Calculated properties

formula; space group; case; theory; remark; ΔE_sub [eV]
WMo3Se4Te4; P3m1; Br-for-Te substitution (site 1 of 4), 1 in 16; rev-vdW-DF2; -; 0.2
CsRbAgInBr6; F-43m; Ca-for-Ag substitution, 1 in 4; GGA-PBEsol; -; -4.2
A15 V3Ge; Pm-3n; Si substituting for Ge, 1 in 8; PET-MAD-S 1.6 (machine-learned potential); -; -0.5
Fe2CoMn2; I4mm; Pd-for-Mn substitution (8-fold site), 1 in 10; GGA-PBEsol; -; 0.4
TaMoS4; Pmmn; Se-for-S substitution (next to 1 Mo and 2 Ta), 1 in 16; r2SCAN+D3(BJ); -; 0.5
Na3WN3; Cc; Cd-for-Na substitution (site 4 of 6), 1 in 12; LAK; doubtful: it includes the strain energy of another functional's geometry; 2.0
Mo6IrPt; Pm-3; Ag-for-Pt substitution, 1 in 4; r²SCAN; doubtful: it includes the strain energy of another functional's geometry; 2.1
KY2CuS4; Cmcm; As substituting for S (next to 4 Y), 1 in 16; r2SCAN+D3(BJ); doubtful: it includes the strain energy of another functional's geometry; 3.0
Cd2Cl3Br; P3m1; O substituting for Br, 1 in 4; PBEsol+D3(BJ); doubtful: it includes the strain energy of another functional's geometry; 2.2
copper cobalt sulfide; I41/amd; Ga-for-Cu substitution, 1 in 4; rev-vdW-DF2; doubtful: it includes the strain energy of another functional's geometry; -0.7
MoVS4; P-6m2; Fe substituting for V, 1 in 4; PBE+D3(BJ); -; 1.0
AlB2-type tantalum diboride; P6/mmm; W-for-Ta substitution, 1 in 8; LDA; doubtful: it includes the strain energy of another functional's geometry; 1.8
Ge2Si3; P-1; In substituting for Ge (next to 2 Ge and 2 Si), 1 in 16; LDA; doubtful: it includes the strain energy of another functional's geometry; 0.8
rhombohedral perovskite cesium germanium bromide; -; Bi-for-Ge substitution, 1 in 7; GGA-PBEsol; -; 0.8
CaPd2Si2; I4/mmm; As-for-Si substitution, 1 in 10; GGA-PBE; doubtful: it includes the strain energy of another functional's geometry; 0.0
LaNbO4; I41/a; Sn substituting for Nb, 1 in 4; AM05; doubtful: it includes the strain energy of another functional's geometry; 6.5
HfSSe; P3m1; Te-for-S substitution (site 3 of 3), 1 in 12; PBE+D3(BJ); -; 1.4
MoNbTe4; P-6m2; vanadium-for-Mo substitution, 1 in 4; rev-vdW-DF2; -; 0.0
WMo2; P-3m1; Zr substituting for W, 1 in 9; r²SCAN; -; -0.1
ordered AlAs0.75Sb0.25; R3m; P-for-As substitution (site 2 of 3), 1 in 12; GGA-PBE; doubtful; -0.2
tungsten ditelluride; -; Nb-for-W substitution in a sheet, 1 in 12; SevenNet-0 (machine-learned potential); -; -1.1
W2Mo2SeTe7; Pm; Bi-for-Te substitution (site 5 of 7), 1 in 14; optB88-vdW; doubtful: it includes the strain energy of another functional's geometry; 1.1
CdGePAs; R3m; Se substituting for As, 1 in 7; GGA-PBEsol; -; -0.9
HfNbGa4; Pmmm; Ta-for-Nb substitution, 1 in 6; GGA-PBE; -; 0.4
NiSi2; Fm-3m; Sn substituting for Si, 1 in 16; GGA-PBE; -; 1.3
ordered Sn0.375Si0.125Ge0.5; P-43m; Al-for-Sn substitution, 1 in 12; GGA-PBE; doubtful: it includes the strain energy of another functional's geometry; -0.1
ordered Sc0.75In0.25N; C2/m; Sn-for-In substitution, 1 in 6; WC; doubtful: it includes the strain energy of another functional's geometry; 0.4
SnTiS4; P-3m1; In-for-Ti substitution, 1 in 4; PBE+D3(BJ); -; 3.3
ordered PtAl0.25Ga1.75; P-43m; Cd-for-Ga substitution (site 2 of 3), 1 in 28; GGA-PBEsol; doubtful; 0.6
YAlPAs; Pmm2; Te substituting for P, 1 in 8; r2SCAN+SOC; doubtful: it includes the strain energy of another functional's geometry; 0.4
Pt3PdGeSi3; Pm; Al-for-Si substitution (next to 1 Pd, 5 Pt and 2 Si), 1 in 12; GGA-PBE; doubtful: it includes the strain energy of another functional's geometry; -0.9
zinc indium sulfide; I41/amd; Li-for-Zn substitution, 1 in 4; r²SCAN; doubtful: it includes the strain energy of another functional's geometry; 0.3